With PBEsol, we obtain for alpha-quartz SiO2 (0001) (#154) (5.5 Å film) a γ_surf of 2.39 J m⁻². In experiments on SiO2 (quartz, P3121), the mean surface energy is 0.78 J/m² (powder).
Calculations on the (11-20) surface of HgZnS2 (P3m1) (7.9 Å film) with PBEsol yield a γ_surf of 0.25 J m⁻².
With MACE-MPA-0 (machine-learned potential), we obtain for the (100) surface of FeB-type HfSi (Pnma) (10.3 Å film) a γ_surf of 2.28 J m⁻².
Calculations on Al1 As2 Ga2 N1 (100) (#119) (3.7 Å film) with MS2 (remark: doubtful: it includes the strain energy of another functional's geometry) yield a γ_surf of 0.61 J m⁻².